DFT results

We ran r²SCAN on Sn2SeS [Cm] and found that its V/N is 32.5 Å³/atom. We ran r²SCAN+D3(BJ)-ATM on CsAcSe2 [R-3m] and found that its V/N is 38.2 Å³/atom. We ran TM on Na2GaAlO4 [I-4] and found that its harmonic average of the effective mass of holes over crystal directions is 2.870 mₑ. We ran GGA-PBEsol on Zr2Si2TeSe [P4mm] and found that its calculated E_gap is 0.00 eV.